DFT results

r2SCAN gives the neutral Te vacancy (VTe) in Cu<sub>2</sub>CdSiTeS<sub>3</sub> (Cm) (tellurium-rich environment) a defect formation energy of 1.94 eV.
r2SCAN+rVV10 gives the neutral Sb vacancy (VSb) in BiSbTe<sub>3</sub> (P2/m) (antimony-rich environment) a defect formation energy of 1.19 eV.
r2SCAN gives the neutral Sc vacancy (VSc) in AgSc<sub>5</sub>S<sub>8</sub> (F-43m) (scandium-rich environment) a defect formation energy of 7.70 eV.
r2SCAN gives the neutral N vacancy (VN) in Hf<sub>4</sub>N<sub>3</sub> (R3m) (nitrogen-rich environment) a defect formation energy of 3.54 eV.
r2SCAN+rVV10 gives the neutral Te vacancy (VTe) in YInTe<sub>3</sub> (Ama2) (tellurium-rich environment) a defect formation energy of 2.05 eV.
r2SCAN gives the neutral Pb vacancy (VPb) in Rb<sub>2</sub>Pb<sub>2</sub>O<sub>3</sub> (I2<sub>1</sub>3) (lead-rich environment) a defect formation energy of 3.82 eV.
LDA gives a neutral Th vacancy in ThPdAl (P-62m) (Th-rich) a defect formation energy of 3.09 eV.
r2SCAN gives the neutral O vacancy (VO) in LiAlZrO<sub>4</sub> (Imma) (oxygen-rich environment) a defect formation energy of 6.92 eV.
r2SCAN gives the neutral Fe vacancy (VFe) in FeIr<sub>2</sub> (Immm) (iron-rich environment) a defect formation energy of 2.09 eV.
r2SCAN+U gives the neutral O vacancy (VO) in manganese aluminum oxide spinel (oxygen-rich environment) a defect formation energy of 6.59 eV.
r2SCAN+U predicts that the neutral vanadium vacancy (Vac<sub>V</sub>) in SrV<sub>10</sub>O<sub>15</sub> (Cmce) (vanadium-rich environment) has a defect formation energy of 1.59 eV.
r2SCAN gives the neutral In vacancy (VIn) in BaIn<sub>2</sub>P<sub>2</sub> (P2<sub>1</sub>/m) (indium-rich environment) a defect formation energy of 2.13 eV.
r2SCAN predicts that the neutral Zn vacancy (VZn) in ZnHf<sub>4</sub>N<sub>3</sub> (P6<sub>3</sub>/mmc) (zinc-rich environment) has a defect formation energy of 2.36 eV.
r2SCAN gives the neutral Al vacancy (VAl) in Ta<sub>3</sub>AlC<sub>2</sub> MAX phase (aluminum-rich environment) a defect formation energy of 3.20 eV.
r2SCAN+U predicts that the neutral O vacancy (VO) in SrTi<sub>2</sub>Nb<sub>2</sub>O<sub>6</sub> (P4/mmm) (oxygen-rich environment) has a defect formation energy of 5.72 eV.
r2SCAN gives the neutral O vacancy (VO) in barium tetratitanate (BaTi<sub>4</sub>O<sub>9</sub>) (Pmmn) (oxygen-rich environment) a defect formation energy of 5.48 eV.
r2SCAN predicts that the neutral O vacancy (VO) in SrFeIrO<sub>6</sub> (P312) (oxygen-rich environment) has a defect formation energy of 2.32 eV.
r2SCAN predicts that the neutral Sn vacancy (VSn) in ScAgSn<sub>2</sub> (P4/mmm) (tin-rich environment) has a defect formation energy of 0.43 eV.
r2SCAN+rVV10 predicts that the neutral Te vacancy (VTe) in AgZnInTe<sub>3</sub> (Cm) (tellurium-rich environment) has a defect formation energy of 1.78 eV.
r2SCAN+rVV10 gives the neutral Sn vacancy (VSn) in Ba<sub>2</sub>SnTe<sub>3</sub> (P-3m1) (tin-rich environment) a defect formation energy of 2.33 eV.
r2SCAN gives a neutral O vacancy in La2Zn2O5 (Pnma) (O-rich) a defect formation energy of 4.88 eV.
r2SCAN predicts that the neutral S vacancy (VS) in 2H-LiTaS<sub>2</sub> (sulfur-rich environment) has a defect formation energy of 4.06 eV.
r2SCAN gives the neutral N vacancy (VN) in Lu<sub>3</sub>HfN<sub>4</sub> (Cmmm) (nitrogen-rich environment) a defect formation energy of 4.60 eV.
r2SCAN predicts that the neutral Mo vacancy (VMo) in SrMo<sub>5</sub>O<sub>8</sub> (P2<sub>1</sub>/c) (molybdenum-rich environment) has a defect formation energy of 2.73 eV.
r2SCAN+rVV10 gives a neutral Te vacancy in In3AsTe3 (Cm) (Te-rich) a defect formation energy of 1.03 eV.
r2SCAN+rVV10 gives the neutral Te vacancy (VTe) in CdZn<sub>3</sub>Te<sub>4</sub> (P-43m) (tellurium-rich environment) a defect formation energy of 3.05 eV.
r2SCAN predicts that the neutral Al vacancy (VAl) in YAlC (Cmcm) (aluminum-rich environment) has a defect formation energy of 1.85 eV.
r2SCAN+rVV10 predicts that the neutral B vacancy (VB) in BiSc<sub>3</sub>(BO<sub>3</sub>)<sub>4</sub> (R32) (boron-rich environment) has a defect formation energy of 9.22 eV.
r2SCAN predicts that the neutral La vacancy (VLa) in LaPdTl (P-62m) (lanthanum-rich environment) has a defect formation energy of 3.18 eV.
r2SCAN gives the neutral Bi vacancy (VBi) in BiPdS (P2<sub>1</sub>3) (bismuth-rich environment) a defect formation energy of 2.15 eV.
r2SCAN predicts that the neutral Y vacancy (VY) in Y<sub>3</sub>HfIr<sub>4</sub> (P4/mmm) (yttrium-rich environment) has a defect formation energy of 3.15 eV.
r2SCAN gives a neutral Ge vacancy in GeSi2O6 (C2) (Ge-rich) a defect formation energy of 9.10 eV.